DFT results

We ran r2SCAN+rVV10 on a Si atom (bonded to N and 3 C; one of 2 alike) of intact adsorbed SiMe3(NHSiMe3) on non-crystalline HfO<sub>2</sub> carrying 6.7 fluorine atoms per nm² of surface (adsorbate coverage of 0.84 per nm²) (remark: one small patch, and a learned potential made the glass; the surface is metastable, as it has a lower form) and found that its bond distance R(Si–N) is 1.83 Å, its shortest Si–C bond length is 1.86 Å, its longest Si–C bond length is 1.88 Å and its Δz above the uppermost heavy atom of the adsorbate-free surface is 0.8 Å.

We ran rev-vdW-DF2 on the bond scission of adsorbed CCHCH<sub>2</sub>CHCCHCH<sub>2</sub>CO that gives CCHCH<sub>2</sub>CHCCHCHCO* and H* on platinum (111) (remark: not checked against measurements) and found that its Δ<sub>r</sub>E for separately adsorbed species is -0.18 eV.